First-principles data

## polar orthorhombic (Pca21) Hf0.75Zr0.25O2 with Ba on 6.25% of the cation sites and compensating vacancies on 3.12% of the O sites, stress-free, one quasi-random Hf23Zr7Ba2O62 cell, uniform polarization reversal with oxygen crossing the cation planes, through Pbcm
r2SCAN results
remark: the same calculation in r2SCAN+rVV10 missed its lab check; real films switch at far lower fields
intrinsic coercive field from the maximum slope of the switching path, forward: 17.6 MV/cm
intrinsic switching field from the maximum slope of the energy path, backward: 17.5 MV/cm

## La/F co-substituted polar orthorhombic ZrO2, La at 6.25% of the cation sublattice and F at 3.12% of the anion sublattice, stress-free, one quasi-random Zr30La2O62F2 cell, uniform polarization reversal with the polar and spacer layers swapping roles
PBEsol results
remark: the same calculation in r2SCAN+rVV10 missed its lab check; real films switch at far lower fields
intrinsic coercive field from the maximum slope of the switching path, forward: 8.7 MV/cm
intrinsic switching field from the maximum slope of the energy path, backward: 4.3 MV/cm

## polar orthorhombic (Pca21) HfO2 with Nd on 6.25% of the cation sites and compensating vacancies on 1.56% of the O sites, (001) film at -2% biaxial strain, one quasi-random Hf30Nd2O63 cell, uniform polarization reversal with the polar and spacer layers swapping roles
LDA results
remark: the same calculation in r2SCAN+rVV10 missed its lab check; real films switch at far lower fields
intrinsic coercive field from the maximum slope of the switching path, forward: 14.5 MV/cm
intrinsic switching field from the maximum slope of the energy path, backward: 6.7 MV/cm

## polar orthorhombic (Pca21) HfO2 with Gd on 6.25% of the cation sites and compensating vacancies on 1.56% of the O sites, (111) film at -3% biaxial strain, one quasi-random Hf30Gd2O63 cell, uniform polarization reversal through the tetragonal structure
LDA results
remark: the same calculation in r2SCAN+rVV10 missed its lab check; real films switch at far lower fields
intrinsic coercive field from the maximum slope of the switching path, forward: 7.6 MV/cm
intrinsic switching field from the maximum slope of the energy path, backward: 6.8 MV/cm

## polar orthorhombic (Pca21) Hf0.75Zr0.25O2 with Gd on 12.5% of the cation sites and compensating vacancies on 3.12% of the O sites, stress-free, one quasi-random Hf21Zr7Gd4O62 cell, uniform polarization reversal with oxygen crossing the cation planes, through Pbcm
LDA results
remark: the same calculation in r2SCAN+rVV10 missed its lab check; real films switch at far lower fields
intrinsic coercive field from the maximum slope of the switching path, forward: 22.5 MV/cm
intrinsic switching field from the maximum slope of the energy path, backward: 29.5 MV/cm

## polar orthorhombic (Pca21) Hf0.5Zr0.5O2 with Tm on 6.25% of the cation sites and compensating vacancies on 1.56% of the O sites, stress-free, one quasi-random Hf15Zr15Tm2O63 cell, uniform polarization reversal with oxygen crossing the cation planes, through Pbcm
LDA results
remark: the same calculation in r2SCAN+rVV10 missed its lab check; real films switch at far lower fields
intrinsic coercive field from the maximum slope of the switching path, forward: 18.2 MV/cm
intrinsic switching field from the maximum slope of the energy path, backward: 16.7 MV/cm

## polar orthorhombic (Pca21) ZrO2 with La on 6.25% of the cation sites and compensating vacancies on 1.56% of the O sites, (001) film at -1% biaxial strain, one quasi-random Zr30La2O63 cell, uniform polarization reversal with oxygen crossing the cation planes, through Pbcm
r2SCAN results
remark: the same calculation in r2SCAN+rVV10 missed its lab check; real films switch at far lower fields
intrinsic coercive field from the maximum slope of the switching path, forward: 15.2 MV/cm
intrinsic switching field from the maximum slope of the energy path, backward: 14.4 MV/cm

## Zn-Zr co-doped wurtzite GaN with 8.33% Zn and 8.33% Zr on the cation sites, (0001) film at 0% biaxial strain, one quasi-random Ga40Zn4Zr4N48 cell, uniform polarization reversal through the layered hexagonal structure
r2SCAN results
remark: the same calculation in r2SCAN+rVV10 missed its lab check; real films switch at far lower fields
intrinsic coercive field from the maximum slope of the switching path, forward: 36.5 MV/cm
intrinsic switching field from the maximum slope of the energy path, backward: 36.2 MV/cm

## wurtzite AlN with Zn on 16.7% of the cation sites and Zr on 16.7% of the cation sites, (0001) film at 0% biaxial strain, one quasi-random Al32Zn8Zr8N48 cell, uniform polarization reversal through the layered hexagonal structure
r2SCAN results
remark: the same calculation in r2SCAN+rVV10 missed its lab check; real films switch at far lower fields
intrinsic coercive field from the maximum slope of the switching path, forward: 27.7 MV/cm
intrinsic switching field from the maximum slope of the energy path, backward: 27.5 MV/cm

## La,Ta-codoped polar orthorhombic HfO2 (Pca2₁) with 6.25% La and 6.25% Ta on the cation sites, (001) film at 0% biaxial strain, one quasi-random Hf28La2Ta2O64 cell, uniform polarization reversal through the tetragonal structure
r2SCAN results
remark: the same calculation in r2SCAN+rVV10 missed its lab check; the tetragonal structure is distorted; real films switch at far lower fields
intrinsic coercive field from the maximum slope of the switching path, forward: 12.7 MV/cm
intrinsic switching field from the maximum slope of the energy path, backward: 14.6 MV/cm

## polar orthorhombic (Pca21) Hf0.5Zr0.5O2 with Ce on 12.5% of the cation sites, (001) film at 0% biaxial strain, one quasi-random Hf14Zr14Ce4O64 cell, uniform polarization reversal with oxygen crossing the cation planes, through Pbcm
r²SCAN+rVV10 results
remark: this method missed its lab check; real films switch at far lower fields
intrinsic coercive field from the maximum slope of the switching path, forward: 14.5 MV/cm
intrinsic switching field from the maximum slope of the energy path, backward: 14.4 MV/cm

## polar orthorhombic (Pca21) Hf0.5Zr0.5O2 with La on 6.25% of the cation sites and Ta on 6.25% of the cation sites, (001) film at 0% biaxial strain, one quasi-random Hf14Zr14La2Ta2O64 cell, uniform polarization reversal through the tetragonal structure
PBEsol results
remark: the same calculation in r2SCAN+rVV10 missed its lab check; probably an upper bound; real films switch at far lower fields
intrinsic coercive field from the maximum slope of the switching path, forward: 10.1 MV/cm
intrinsic switching field from the maximum slope of the energy path, backward: 10.1 MV/cm

## polar orthorhombic (Pca21) ZrO2 with Zn on 3.12% of the cation sites and compensating vacancies on 1.56% of the O sites, (001) film at 0% biaxial strain, one quasi-random Zr31ZnO63 cell, uniform polarization reversal through the tetragonal structure
r2SCAN results
remark: the same calculation in r2SCAN+rVV10 missed its lab check; real films switch at far lower fields
intrinsic coercive field from the maximum slope of the switching path, forward: 8.0 MV/cm
intrinsic switching field from the maximum slope of the energy path, backward: 6.3 MV/cm

## La,Nb-codoped polar orthorhombic ZrO2 (Pca2₁) with 6.25% La and 6.25% Nb on the cation sites, (001) film at 0% biaxial strain, one quasi-random Zr28La2Nb2O64 cell, uniform polarization reversal with the polar and spacer layers swapping roles
r²SCAN+rVV10 results
remark: this method missed its lab check; real films switch at far lower fields
intrinsic coercive field from the maximum slope of the switching path, forward: 6.4 MV/cm
intrinsic switching field from the maximum slope of the energy path, backward: 7.1 MV/cm

## HfO2, polar orthorhombic Pca21 structure, O sublattice 3.12% vacant with no charge compensation, (001) film at +2% biaxial strain, Hf32O62 cell, uniform polarization reversal with oxygen crossing the cation planes, through Pbcm
r2SCAN results
remark: the same calculation in r2SCAN+rVV10 missed its lab check; real films switch at far lower fields
intrinsic coercive field from the maximum slope of the switching path, forward: 16.3 MV/cm
intrinsic switching field from the maximum slope of the energy path, backward: 16.3 MV/cm

## Al/H co-substituted polar orthorhombic HfO2, Al at 6.25% of the cation sublattice and H at 3.12% of the anion sublattice, stress-free, one quasi-random Hf30Al2O62H2 cell, uniform polarization reversal with oxygen crossing the cation planes, through Pbcm
r²SCAN+rVV10 results
remark: this method missed its lab check; real films switch at far lower fields
intrinsic coercive field from the maximum slope of the switching path, forward: 17.8 MV/cm
intrinsic switching field from the maximum slope of the energy path, backward: 15.6 MV/cm

## polar orthorhombic (Pca21) ZrO2 with Al on 6.25% of the cation sites and compensating vacancies on 1.56% of the O sites, with the dopants filling adjacent cation planes in turn, normal to the polar phase's b axis, stress-free, Zr30Al2O63 cell, uniform polarization reversal with oxygen crossing the cation planes, through Pbcm
PBEsol results
remark: the same calculation in r2SCAN+rVV10 missed its lab check; real films switch at far lower fields
intrinsic coercive field from the maximum slope of the switching path, forward: 14.0 MV/cm
intrinsic switching field from the maximum slope of the energy path, backward: 15.9 MV/cm

## Ca-Hf co-doped wurtzite AlN with 16.7% Ca and 16.7% Hf on the cation sites, (0001) film at +1% biaxial strain, one quasi-random Al32Ca8Hf8N48 cell, uniform polarization reversal through the layered hexagonal structure
r²SCAN+rVV10 results
remark: this method missed its lab check; real films switch at far lower fields
intrinsic coercive field from the maximum slope of the switching path, forward: 24.1 MV/cm
intrinsic switching field from the maximum slope of the energy path, backward: 24.3 MV/cm

## wurtzite-structure AlN with 6.25% cation-site occupancy by hafnium and 2.08% charge-compensating metal-site vacancies, (0001) film at 0% biaxial strain, one quasi-random Al44Hf3N48 cell, uniform polarization reversal through the layered hexagonal structure
PBEsol results
remark: the same calculation in r2SCAN+rVV10 missed its lab check; real films switch at far lower fields
intrinsic coercive field from the maximum slope of the switching path, forward: 27.0 MV/cm
intrinsic switching field from the maximum slope of the energy path, backward: 26.9 MV/cm

## Zn-Hf co-doped wurtzite Al0.67Sc0.33N with 2.08% Zn and 2.08% Hf on the cation sites, stress-free, one quasi-random Al30Sc16HfZnN48 cell, uniform polarization reversal through the layered hexagonal structure
PBEsol results
remark: the same calculation in r2SCAN+rVV10 missed its lab check; real films switch at far lower fields
intrinsic coercive field from the maximum slope of the switching path, forward: 7.8 MV/cm
intrinsic switching field from the maximum slope of the energy path, backward: 6.9 MV/cm

## polar orthorhombic (Pca21) HfO2 with Mg on 6.25% of the cation sites and compensating vacancies on 3.12% of the O sites, (111) film at -2% biaxial strain, one quasi-random Hf30Mg2O62 cell, uniform polarization reversal with the polar and spacer layers swapping roles
PBEsol results
remark: the same calculation in r2SCAN+rVV10 missed its lab check; real films switch at far lower fields
intrinsic coercive field from the maximum slope of the switching path, forward: 10.0 MV/cm
intrinsic switching field from the maximum slope of the energy path, backward: 3.2 MV/cm

## Ca-Ti co-doped wurtzite AlN with 16.7% Ca and 16.7% Ti on the cation sites, (0001) film at -3% biaxial strain, one quasi-random Al32Ca8Ti8N48 cell, uniform polarization reversal through the layered hexagonal structure
r2SCAN results
remark: the same calculation in r2SCAN+rVV10 missed its lab check; real films switch at far lower fields
intrinsic coercive field from the maximum slope of the switching path, forward: 53.3 MV/cm
intrinsic switching field from the maximum slope of the energy path, backward: 54.8 MV/cm

## wurtzite GaN with Ca on 16.7% of the cation sites and Ti on 16.7% of the cation sites, (0001) film at 0% biaxial strain, one quasi-random Ga32Ca8Ti8N48 cell, uniform polarization reversal through the layered hexagonal structure
r2SCAN results
remark: the same calculation in r2SCAN+rVV10 missed its lab check; real films switch at far lower fields
intrinsic coercive field from the maximum slope of the switching path, forward: 30.3 MV/cm
intrinsic switching field from the maximum slope of the energy path, backward: 29.1 MV/cm

## polar orthorhombic (Pca21) Hf0.5Zr0.5O2 with Eu on 6.25% of the cation sites and compensating vacancies on 1.56% of the O sites, stress-free, one quasi-random Hf15Zr15Eu2O63 cell, uniform polarization reversal with oxygen crossing the cation planes, through Pbcm
r2SCAN results
remark: the same calculation in r2SCAN+rVV10 missed its lab check; real films switch at far lower fields
intrinsic coercive field from the maximum slope of the switching path, forward: 17.7 MV/cm
intrinsic switching field from the maximum slope of the energy path, backward: 16.8 MV/cm